First-principles data

crystal & space group & case & functional & remark & result \\
\hline
Sr$_{3}$MgN & Pm$\bar{3}$m, #221 & - & r2SCAN+D3(BJ) & - & mean density of states in a window of roughly ±0.2 eV centred on E$_{F}$ 0.707 states/eV per atom \\
Zn$_{3}$Zr$_{2}$TiN$_{6}$ & C2/m, #12 & - & AM05 & - & m$_{e}$* 0.81 m_e \\
orthorhombic SiS$_{2}$ & - & -3% uniaxial strain along [100] & DFT (LDA) & doubtful: it relaxed to a cell whose proportions differ from the given one's by over 8% & frequency of the lowest Γ-point optical mode (negative values denote imaginary frequencies) 88.78 cm-1 \\
In$_{2}$SbBi & P$\bar{4}$m2, #115 & - & DFT-PBEsol & - & atomic volume 36.3 Å3/atom \\
V$_{3}$Mo$_{2}$ & R$\bar{3}$m, #166 & - & hybrid DFT (HSE06) & - & atomic volume 13.9 Å3/atom \\
CH$_{5}$NO$_{2}$ & Pc, #7 & at 2 GPa & PET-MAD-S 1.6+D3(BJ) (machine-learned potential) & - & atomic volume 7.7 Å3/atom \\
NbMo2CN2 & Amm2 & - & SevenNet-0 (machine-learned potential) & without LO-TO splitting & highest optical phonon frequency at Γ 575 cm-1 \\
RuNi & Pmmn, #59 & - & DFT-PBEsol & - & mass density 11.09 g/cm^3; mean nearest-neighbour distance 2.481 angstrom; length of lattice vector a 2.617 angstrom; unit cell dimension b 3.607 angstrom; lattice parameter c 5.069 angstrom; average distance from the Ni site to its 12 nearest neighbors 2.559 angstrom \\
Te$_{2}$O$_{3}$F$_{2}$ & P$\bar{1}$, #2 & +2% biaxial strain in the (001) plane, other dimensions held & rVV10 & without LO-TO splitting & highest optical phonon frequency at Γ 665 cm-1 \\
Ca3NiAl3Si2 & P-62m & - & SCAN & doubtful & mean density of states in a window of roughly ±0.2 eV centred on E$_{F}$ 0.443 states/eV per atom \\
MgLiCuSnS4 & I-4 & +3% biaxial strain in the (001) plane, other dimensions held & DFT (r2SCAN) & - & frequency of the lowest Γ-point optical mode (negative values denote imaginary frequencies) 83.88 cm-1 \\
Hg$_{4}$Zn$_{3}$Se$_{2}$Te$_{5}$ & R3m, #160 & +2.4% biaxial strain in the (11-20) plane, other dimensions held & DFT (r2SCAN) & - & frequency of the lowest Γ-point optical mode (negative values denote imaginary frequencies) 15.85 cm-1 \\